First-principles data

optB88-vdW predicts that a Te atom occupying a Se lattice site (Te<sub>Se</sub>) in Hf2 S4 Se2 Sn1 (P-3m1, #164) (1 of 8 replaced) has a calculated E<sub>LUMO</sub> − E<sub>HOMO</sub> of 0.110 eV. optB88-vdW predicts that Ga3 In1 P2 Sb2 (P-4m2, #115) has a calculated E<sub>LUMO</sub> − E<sub>HOMO</sub> of 0.000 eV. DFT-HSE06 predicts that Ti substituting for Zr in Zr3Au2Al (Fd-3m) (1 in 12) has a calculated E<sub>LUMO</sub> − E<sub>HOMO</sub> of 0.000 eV. vdW-DF2 gives an Au atom occupying a Mg lattice site (Au<sub>Mg</sub>) in Hf1 Mg1 N2 (I4<sub>1</sub>/amd, #141) (1 of 8 replaced) a calculated E<sub>LUMO</sub> − E<sub>HOMO</sub> of 0.000 eV. GW (G₀W₀@r²SCAN) gives a neutral F interstitial defect (F<sub>i</sub>) in Ag1 As1 Ca1 O4 (I-4, #82) (28-atom simulation cell) a calculated E<sub>LUMO</sub> − E<sub>HOMO</sub> of 2.370 eV. r²SCAN+rVV10 gives a Ga atom occupying an Al lattice site (Ga<sub>Al</sub>) (13-fold site) in β-Mn<sub>3</sub>Al<sub>9</sub>Si (1 of 18 replaced) (remark: doubtful: the moment doesn't fit the electron count, so bands are partly filled on this k-mesh) a calculated E<sub>LUMO</sub> − E<sub>HOMO</sub> of 0.000 eV. BEEF-vdW predicts that a Ge atom occupying a S lattice site (Ge<sub>S</sub>) in 1T-titanium(IV) sulfide (1 of 18 replaced) has a calculated E<sub>LUMO</sub> − E<sub>HOMO</sub> of 0.000 eV. rVV10 predicts that a Te atom occupying a S lattice site (Te<sub>S</sub>) (next to 3 Sn) in Ge1 S4 Se4 Sn3 (P2/m, #10) (1 of 8 replaced) has a calculated E<sub>LUMO</sub> − E<sub>HOMO</sub> of 0.059 eV. DFT (LDA) gives a neutral As vacancy (7-fold site) in HfZrTiPdNi3As4 (P1) (33-atom cell) a calculated E<sub>LUMO</sub> − E<sub>HOMO</sub> of 0.000 eV. DFT (LDA) gives a P atom occupying a S lattice site (P<sub>S</sub>) (next to 3 Cd and 1 Hg) in Cd3 Hg2 S7 Zn2 (R3m, #160) (3.57% P-doped) (remark: doubtful: the moment doesn't fit the electron count, so bands are partly filled on this k-mesh) a calculated E<sub>LUMO</sub> − E<sub>HOMO</sub> of 0.000 eV. DFT-PBEsol predicts that a neutral Si monovacancy (V<sub>Si</sub>) (site 2 of 3) in C5 Ge1 Si5 Sn1 (P2, #3) (24-atom simulation cell) has a calculated E<sub>LUMO</sub> − E<sub>HOMO</sub> of 0.000 eV. DFT-PBEsol gives a N atom occupying a C lattice site (N<sub>C</sub>) (site 1 of 4) in C4 Ge11 Si1 (Pm, #6) (1 of 8 replaced) a calculated E<sub>LUMO</sub> − E<sub>HOMO</sub> of 0.000 eV. DFT (LDA) predicts that a neutral Ge monovacancy (V<sub>Ge</sub>) (site 2 of 3) in Ge1 Si1 (P-6m2, #187) (36-atom simulation cell) (remark: doubtful: the moment doesn't fit the electron count, so bands are partly filled on this k-mesh) has a calculated E<sub>LUMO</sub> − E<sub>HOMO</sub> of 0.000 eV. DFT-HSE06 predicts that V substituting for Ga in rhombohedral LaGaO3 (R-3c) (1 in 8) has a calculated E<sub>LUMO</sub> − E<sub>HOMO</sub> of 3.083 eV, a total magnetic moment per cell of 2 Bohr magnetons and a max. atomic spin moment m<sub>s</sub> of 1.816 Bohr magnetons. DFT-HSE06 predicts that a Te atom occupying a Sb lattice site (Te<sub>Sb</sub>) (site 1 of 7) in Ga5 In2 Sb7 (Cm, #8) (14.3% Te-doped) has a calculated E<sub>LUMO</sub> − E<sub>HOMO</sub> of 0.000 eV. r²SCAN-L gives a Nb atom occupying a Sc lattice site (Nb<sub>Sc</sub>) in B1 scandium mononitride (1 of 16 replaced) a calculated E<sub>LUMO</sub> − E<sub>HOMO</sub> of 0.000 eV. DFT-HSE06 gives a neutral Ge interstitial in PtGeTe (P213) (24-atom cell) a calculated E<sub>LUMO</sub> − E<sub>HOMO</sub> of 0.000 eV. DD-RSH-CAM predicts that V substituting for Sn in Sr2SnO4 (P42/ncm) (1 in 4) has a calculated E<sub>LUMO</sub> − E<sub>HOMO</sub> of 6.122 eV, a total magnetic moment per cell of 1 Bohr magnetons and a max. atomic spin moment m<sub>s</sub> of 1.014 Bohr magnetons. vdW-DF2 gives As5 Ga3 In3 P1 (Pm, #6) a calculated E<sub>LUMO</sub> − E<sub>HOMO</sub> of 0.023 eV. DFT-PBEsol predicts that neutral antisite Zn on the Sb sublattice (Zn<sub>Sb</sub>) in F1 Sb1 Sr1 Zn1 (P4/nmm, #129) (32-atom simulation cell) has a calculated E<sub>LUMO</sub> − E<sub>HOMO</sub> of 0.000 eV. DFT-PBEsol predicts that a neutral Ca monovacancy (V<sub>Ca</sub>) in Au2 Ba1 Ca1 Sb2 (P-3m1, #164) (24-atom simulation cell) has a calculated E<sub>LUMO</sub> − E<sub>HOMO</sub> of 0.000 eV. BEEF-vdW predicts that a neutral S vacancy (4-fold site) in Pb4S3Te (Cm) (32-atom cell) has a calculated E<sub>LUMO</sub> − E<sub>HOMO</sub> of 0.145 eV. r²SCAN50 gives an Ag atom occupying a Nb lattice site (Ag<sub>Nb</sub>) in fergusonite lanthanum niobate (C2/c, #15) (1 of 4 replaced) a calculated E<sub>LUMO</sub> − E<sub>HOMO</sub> of 5.548 eV. DFT-r2SCAN predicts that Ga2 In2 P1 Sb3 (P3m1, #156) has a calculated E<sub>LUMO</sub> − E<sub>HOMO</sub> of 0.000 eV.